In3CuIr2Mg3(10-10) surface [P-62m, hexagonal], 6.6 Å film | DFT-r2SCAN | work function Φ: 4.06 eV
Ta2Al [I41/amd], (001) surface, 6.5 Å film | DFT-PBEsol | work function Φ: 4.57 eV